Computed values

We ran r2SCAN on the C_N–O_N center in sinoite (disilicon dinitride oxide) (charge +1, C1 symmetry, atom: the defect's O, with 3 Si as neighbours) and found that its on-site force constant along the stiffest axis (all other atoms fixed) is 26.6 eV/Å², its on-site force constant along the intermediate principal axis (all other atoms fixed) is 22.1 eV/Å² and its self-force constant along the softest principal axis with the rest of the lattice frozen is 8.40 eV/Å².
When N on O's site in ZrSiO4 (I41/amd) (charge 0, spin 1/2, about Cs symmetry, nucleus: Zr with 7 O at 2.12 to 2.30 Å and 1 N at 2.19 Å, 2.19 Å from the atom with the most spin) is calculated with r2SCAN on HSE06 geometries (remark: the isotropic part is numerically unsure by about 3 MHz; the isotropic part lacks core polarization; in a test radical the isotropic part was over 25% off the all-electron value), the a_iso(⁹¹Zr) is 14.7 MHz.
We ran B2GP-PLYP-D3(BJ)//ωB97X-D3(BJ) on the O⁺ + Ti + 2e⁻ channel in the electron ionization of gas-phase TiO (remark: not checked against measurements; a ground state's spin is unsure) and found that its reaction threshold energy from thermochemistry at 0 K is 20.50 eV.
We ran scalar-relativistic r2SCAN on an isolated neutral Sr–Ba atom pair (lowest electronic state found, spin-unrestricted) and found that its excess of α over β electrons at an interatomic distance of 0.9 Å is 0.00, its excess of α over β electrons at an interatomic distance of 1 Å is 2, its excess of α over β electrons at an interatomic distance of 1.1 Å is 2, its excess of α over β electrons at an interatomic distance of 1.2 Å is 0.00, its excess of α over β electrons at an interatomic distance of 1.3 Å is 2 and its excess of α over β electrons at an interatomic distance of 1.4 Å is 4.
We ran r2SCAN+rVV10 on a freestanding HfO2 membrane with (111) faces and 4 cation layers, derived from the polar oIII polymorph (Pca2_1) (polar axis c, 1×2 cell, with 1 × (O²⁻ added on the positive face and O²⁻ taken off on the negative face) per 90 Å² cell) (remark: not checked against measurements) and found that its (d_1,2 − d_bulk)/d_bulk for cation planes numbered from the +P face is -0.6 %, its (d_2,3 − d_bulk)/d_bulk for cation planes numbered from the +P face is -0.1 % and its (d_3,4 − d_bulk)/d_bulk for cation planes numbered from the +P face is -0.1 %.
We ran ωB97M-V//ωB97X-D3(BJ) on the gas-phase dissociative electron attachment e⁻ + ZrCl2(OiPr) → ZrCl(OiPr)⁻ + Cl (remark: not checked against measurements) and found that its reaction threshold energy from thermochemistry at 0 K is 4.29 eV.
We ran r2SCAN on HSE06 geometries on O_i in quartz (silica) (P3221) (charge -1, spin 1/2, about C1 symmetry, nucleus: Si with 5 O at 1.64 to 1.80 Å, 1.7 Å from the atom with the most spin) (remark: the isotropic part lacks core polarization) and found that its Fermi-contact hyperfine coupling a for silicon-29 is 45.4 MHz and its ²⁹Si anisotropic HFCC A_aniso (A∥ = A_iso + 2A_aniso) is -1.62 MHz.
When 4H-SiC (space group P6₃mc) in which Sb replaces 6.25% of the Si atoms (3.0×10²¹ cm⁻³) (periodic array of neutral dopants, site beside 4 C (quasi-cubic), at the undoped r2SCAN lattice, site symmetry 3m, no spin-orbit coupling) is calculated with r2SCAN (remark: not checked against measurements; another form is close in energy, and other methods may prefer it), the energy shift of the top of the valence band on doping, with the cores of the host atoms lined up is -0.102 eV, the band-unfolding weight of the VBM state is 96 %, the Sb-projected weight of the valence-band edge is 2.7 %, the dopant-induced CB edge shift (host-core reference) is -0.213 eV, the spectral weight retained by the conduction band edge is 97 % and the Sb contribution to the conduction band minimum is 17 %.
When an isolated neutral Zn–Ta atom pair (lowest electronic state found, spin-unrestricted) is calculated with scalar-relativistic r2SCAN, the excess of α over β electrons at an interatomic distance of 1.4 Å is 5, the excess of α over β electrons at an interatomic distance of 1.5 Å is 5, the excess of α over β electrons at an interatomic distance of 1.6 Å is 5, the excess of α over β electrons at an interatomic distance of 1.8 Å is 5, the excess of α over β electrons at an interatomic distance of 2 Å is 5 and the excess of α over β electrons at an interatomic distance of 2.2 Å is 5.
We ran ωB97M-V//ωB97X-D3(BJ) on the product complex (PC) for the ligand exchange SiBr4(g) + AlH3(g) → SiHBr3(g) + AlH2Br(g) (singlet) (remark: not checked against measurements) and found that its enthalpy relative to the separated reactants at 298 K is -110.8 kJ/mol.
When a Zn atom (with a share of the trapped electrons; neighbours O at 1.98, 2.01 and 2.04 Å; nearest metal Ga at 2.82 Å; 1.65 Å from the defect) at an O vacancy (charge 0; the missing O was bonded to 2 Ga and 1 Zn; nearest metals Ga at 1.6 Å, Zn at 1.6 Å, Ga at 1.7 Å, Zn at 3.1 Å and In at 3.3 Å) in amorphous InGaZnO4 is calculated with HSE06 ΔSCF on r2SCAN geometries (remark: not checked against measurements; a learned potential made the glass), the XPS chemical shift ΔEb of the Zn 2p level relative to its mean in the defect-free film is 0.15 eV.
We ran ωB97M-V//ωB97X-D3(BJ) on gaseous GaMe2(nPr) (name: dimethyl(propyl)gallium) (remark: not checked against measurements; the ion is at best metastable) and found that its adiabatic electron affinity EA_ad is -0.14 eV and its anion vertical detachment energy is 0.64 eV.
We ran ωB97M-V//ωB97X-D3(BJ) on the gas-phase dissociative electron attachment e⁻ + GaCl2(dmae) → GaCl(dmae)⁻ + Cl (dmae: 2-dimethylaminoethoxo) (remark: not checked against measurements) and found that its reaction threshold energy from thermochemistry at 0 K is 2.53 eV.
When the reaction O-H* + AlMe3 → O-AlMe2* + CH4 (AlMe3 = trimethylaluminium) at a full inhibitor layer of aniline (bound by aniline + OH* → C6H6N* + H2O; 4.5 per nm²) on amorphous Al2O3 with 7.2 OH per nm² (1.11 nm² cell) is calculated with ωB97M-V//r2SCAN+rVV10 (remark: not checked against measurements; one patch of a glass that a learned potential made; the slab has a lower form), the ΔE‡ relative to the separated reactants is 0.40 eV, the activation energy Ea referenced to the adsorbed state is 0.92 eV, the ΔETS = ETS(with inhibitor) − ETS(without inhibitor), best site on each surface is 1.73 eV, the reaction energy to the adsorbed products, relative to the separated reactants is -1.05 eV and the energy of the separated products relative to the separated reactants is -2.51 eV.
When the reaction Al(CH3CH(CH2)CH3)3Br* → Al(CH3CH(CH2)CH3)3* + Br* on Al-terminated Al3Ti(110) is calculated with harmonic transition-state theory on optB88-vdW//rev-vdW-DF2 (remark: the same calculation in rev-vdW-DF2 missed its lab check on barriers), the log10(kf/s⁻¹) at 200 °C is 8.3, the log10(kf/s⁻¹) at 300 °C is 9.2, the log10(kf/s⁻¹) at 400 °C is 9.9 and the log10 kb (s⁻¹ per site, unit coverages) at 300 °C is 10.6.
When the Ca2ZrO4 member of the Ruddlesden-Popper homologous series (stress-free, space group Pbca, the ideal Ruddlesden-Popper cell's axes a ≤ b) is calculated with LDA (remark: the same calculation in PBEsol on the r2SCAN+rVV10 structure missed its lab check), the aa component of the electronic dielectric tensor is 4.23, the bb component of the electronic dielectric tensor is 4.23 and the high-frequency dielectric constant along c is 4.12.
We ran optB88-vdW//rev-vdW-DF2 on Ta(CH2)(ads) on Al3Ta(110) with Al termination (remark: the same calculation in rev-vdW-DF2 missed its lab check) and found that its formation energy referenced to solid Ta and gas-phase CH4 and H2 is 2.30 eV.
We ran r2SCAN+rVV10 on 4H-SiC(0001), with one H on each top Si atom, after adsorbing 4.1 H per nm² (0.98 nm² cell) (remark: a rebuilt layer, which a real surface needn't reach; on the hexagonally stacked one of this polytype's two terraces; this method missed its lab check on level shifts) and found that its ΔV_vac relative to the unmodified surface, referenced to the bulk-like potential in the slab interior is -0.48 eV.
When an O vacancy holding two H in amorphous In-Ga-Zn oxide (In:Ga:Zn = 4:1:1) is calculated with HSE06 (remark: a learned potential made the glass; not checked against measurements), the std. dev. of ΔEr per H over sites, vacancy filled from H2 gas, charge +2 when empty and 0 when filled, Fermi level at the conduction band minimum is 0.33 eV.
We ran RPBE on r2SCAN+rVV10 geometries on K/1H-WS2 free-standing monolayer with a four-S vacancy cluster made of two adjacent empty columns (one K atom) (remark: not checked against measurements) and found that its penetration barrier through the sheet from the landing site is 6.22 eV.
We ran CCSD(T)//ωB97X-D3(BJ) on the gas-phase dissociation Ir(allyl)(CO) → Ir(allyl) + CO (remark: not checked against measurements) and found that its dissociation energy at 0 K is 2.45 eV.
When the gas-phase dissociative electron attachment e⁻ + GeMe3(NSi2H6) → GeMe3⁻ + NSi2H6 is calculated with PBE0-D3(BJ)//ωB97X-D3(BJ) (remark: not checked against measurements), the reaction threshold energy from thermochemistry at 0 K is 2.95 eV.
We ran ωB97M-V//ωB97X-D3(BJ) on the gas-phase dissociation pyrazole⁺ → C3H3N2 (SMILES C1=C[N]N=C1) + H⁺ (remark: not checked against measurements) and found that its fragmentation energy at 0 K is 8.94 eV.
When Mo(CO)6 adsorbed on a full inhibitor layer of CF3COOH (bound by CF3COOH + NH2* → C2O2F3* + NH3; 3.4 per nm²) on amorphous Si3N4 surface with 4.3 NH2 nm⁻² and 4.3 NH nm⁻² (1.16 nm² cell) is calculated with r2SCAN+rVV10 (remark: one patch of a glass that a learned potential made; the slab has a lower form), the minimum interatomic distance between C of the adsorbed molecule and F of the inhibitor layer is 2.77 Å, the z-position of the precursor Mo relative to the top heavy atom of the undisturbed layer is 0.0 Å and the net molecular charge in the adsorbed state (Bader partitioning) is 0.01 e.
We ran RPBE + transition-state theory with a kT/h prefactor on a Si DB backed by three O atoms near the Si0.5Ge0.5(001)/SiO2 interface, Si0.5Ge0.5 strained to Si (3.6 Å into the amorphous SiO2 from interface 2, total charge 0, reaction: Si• + HCl → Si-Cl + H) (remark: one path at one site in one model; an end point may not be fully relaxed; not checked against measurements) and found that its decadic logarithm of the forward rate constant in 1/s, corrected for zero-point energy, at 125 °C is 10.7, its decadic logarithm of the forward rate constant in 1/s, corrected for zero-point energy, at 400 °C is 11.8, its log10 kr (s⁻¹, ZPE-corrected, T = 125 °C) is 5.9 and its log10 kr (s⁻¹, ZPE-corrected, T = 400 °C) is 9.0.
When anion dissociation (CF3COOH⁻ → CF3CO2 + H⁻, gas phase) (parent molecule: trifluoroacetic acid) is calculated with ωB97M-V//ωB97X-D3(BJ) (remark: not checked against measurements; the ion is at best metastable), the fragmentation energy at 0 K is 4.05 eV.
We ran LDA on ZrO2:Mg (3.12 cat%) in the monoclinic P21/c phase with compensating V_O on 1.56% of sites (clamped to the polar phase's (001) plane at +3% biaxial strain, in its own lowest orientation, one quasi-random Zr31MgO63 cell) (remark: not checked against measurements) and found that its energy referenced to the polar Pca21 film is -103.0 meV per formula unit.
We ran r2SCAN on In_Si in orthorhombic titanium disilicide (Fddd) (remark: not checked against measurements) and found that its heat of solution of indium (references: bulk In and bulk Si) is 1.76 eV.
We ran r2SCAN+rVV10 on Pca2₁ Hf0.5Zr0.5O2 with 12.5% B on cation sites, compensated by vacancies on 3.12% of O sites (stress-free, one quasi-random Hf14Zr14B4O62 cell) and found that its ⟨Z*⟩ of B is 2.42 e, its ⟨Z*⟩ of Hf is 5.12 e, its ⟨Z*⟩ of Zr is 5.19 e and its ⟨Z*⟩ of O is -2.49 e.
We ran r2SCAN-D4/SMD//B3LYP-D4 on the reaction of the HF2⁻ anion with Hf(OH)3–OHf(OH)3 (model compound for HfO2) that cleaves the Hf–O linkage in water (3 further explicit waters, etchant at 1 mol/L, a path on which the metal first binds the new group) (remark: this method missed its lab check; the metal has fewer neighbors than in many solids, so may react far more easily than its film; the metal may hold too few waters; ωB97M-V's barriers on metals are below measured ones; forms with a further bridge, which can be much lower, were left out) and found that its Gibbs energy of activation at 25 °C taken as the largest increase from the reactants or any preceding minimum is 45.1 kJ/mol and its per-bond log10 TST rate (rate in s⁻¹) for 1 M etchant at T = 25 °C is 4.9.
We ran r2SCAN + Landauer transport on the Σ61 (11 1 0)[001] symmetric tilt grain boundary in bcc Mo (remark: this method missed its lab check; may not be converged) and found that its area-specific resistance is 0.321 fΩ m², its ⟨R⟩, average electron reflection probability is 28.5 % and its area-normalized Landauer conductance is 0.8873 ×10¹⁵ S/m².
When SiHBr on Si-terminated tetragonal MoSi2(112) is calculated with RPBE//rev-vdW-DF2 (remark: the same calculation in rev-vdW-DF2 missed its lab check), the formation energy E_f with respect to gaseous SiH4, HBr and H2 is -0.94 eV.